formula & symmetry & system & theory & remark & result \\
\hline
SnBr2 & P-3m1 & sheet, 1 layer & MS2 & - & electron affinity χ 4.11 eV \\
Y2RuNi & P4/mmm & Ta substituting for Y, 1 in 16 & r²SCAN & - & substitutional energy 0.23 eV \\
Pd2Cu3Ga8 & Cmmm & point defect Zn_{Ga} (next to 4 Cu, 4 Ga and 2 Pd), 1 in 16 & WC & - & average DOS within approximately ±0.4 eV of the Fermi level 0.310 states/eV per atom \\
Hf5Si4 & P4_12_12 & point defect Ta_{Hf} (6-fold site), 1 in 20 & PET-MAD-S 1.6 (machine-learned potential) & - & substitutional energy 0.15 eV \\
NaScP2S6 & Fdd2 & Zr substituting for Sc, 1 in 4 & PBEsol & - & substitutional energy 1.59 eV \\
LaAg2Al2 & I4/mmm & point defect In_{Ag}, 25% In & PBEsol & - & average DOS within approximately ±0.4 eV of the Fermi level 0.471 states/eV per atom \\
NbVMn2 & P4/mmm & - & PBEsol & - & elastic stiffness constant C33 459.4 GPa; elastic stiffness constant C44 71.95 GPa; Poisson's ratio from the Hill-averaged bulk and shear moduli 0.323; longitudinal sound velocity vl (polycrystalline) 6.755 km s⁻¹; polycrystalline transverse sound velocity 3.451 km s⁻¹; Debye characteristic temperature from elastic data 493.8 K \\
Pd2Al & Pnma & (001) surface, 15.6 Å film & HSE06 & - & workfunction 4.42 eV \\
CaMg2PAs & P3m1 & neutral point defect Vac_{Ca}, 45-atom cell & MVS & doubtful: the moment doesn't fit the electron count, so bands are partly filled on this k-mesh & net spin magnetisation per cell 1.248 μB; largest on-site spin moment 0.089 μB \\
Cs2NaAlF6 & Fm-3m & neutral point defect Vac_{Al}, 40-atom cell, from the pure elements & HSE06 & doubtful: it includes the strain energy of another functional's geometry & E_f 20.91 eV \\
chalcopyrite CdGeP2 & I-42d & Nb substituting for Ge, 1 in 8 & HSE06 & - & substitutional energy 0.17 eV \\
Ba3Au & Cmcm & neutral point defect Vac_{Au}, 24-atom cell, Au-rich & HSE06 & doubtful: it includes the strain energy of another functional's geometry & E_f 1.53 eV \\